DFT results

Formula, Space group, Case, Theory, Remark, Result
AlHf4N4, #87, pressurized to 4 GPa, hybrid DFT (HSE06), -, DOS within ~0.2 eV of E_F 0.340 states/eV per atom
Cu2TeBr6, #148, "under uniaxial strain of +2.4% in the [1-100] direction, other dimensions fixed", HSE06+D3, without LO-TO splitting, highest-frequency Γ mode without LO–TO splitting 191 1/cm
Ta2GaGe, #160, -, DFT (PBEsol), without LO-TO splitting, highest-frequency Γ mode without LO–TO splitting 243 1/cm
SiSn, P-6m2, "+1.6% biaxial strain in the (0001) plane, other dimensions held", SOGGA11, -, strain energy per atom 5.689 meV atom⁻¹; direction-averaged in-plane stress σ_ip (positive for tension) 2.182 GPa